[PET-OMat-S (machine-learned potential)] MnPtNi6 [Fm-3m, no. 225], +2.25% strain applied along the [001] axis: energy relative to the unstrained structure = 2.809 meV/atom, σ (uniaxial, tension positive) = 3.488 GPa